First-principles data

Task: estimate the GGA-PBEsol result for Fe2CoNi [P4/mmm] (-0.75% uniaxial strain along [100]).
Answer: c-axis length 3.425 Å, crystallographic density Dx 8.826 g/cm³, average nearest-neighbour interatomic distance 2.461 Å, shortest Fe nearest-neighbour distance 2.461 Å, largest Fe–ligand distance in the first coordination shell 2.510 Å and average lateral strain 0.274 %

Task: estimate the GGA-PBEsol result for ZnSiPSb [I212121].
Answer: CBM effective mass 0.14 m₀

Task: estimate the GGA-PBEsol result for ordered Si0.5Ge0.5 [I-4m2].
Answer: mean density of states in a window of roughly ±0.2 eV centred on EF 0.363 states/eV per atom and average vF 13.20 10⁵ m/s

Task: estimate the r²SCAN result for Cd2Zn2Se3Te [Cm] (biaxially strained by -1.5% in the (001) plane).
Answer: V/N 26.7 Å^3/atom